Computed values

Task: estimate the r²SCAN result for the point defect Cr_Cu in C16 CuAl2 (remark: not checked against measurements).
Answer: P_min, lowest principal value of the elastic dipole tensor P_ij (P > 0 for expansion) 2.6 eV, second-largest principal component of the elastic dipole tensor (positive if the defect expands the lattice) 3.9 eV and largest principal value of the elastic dipole tensor (positive for lattice expansion) 3.9 eV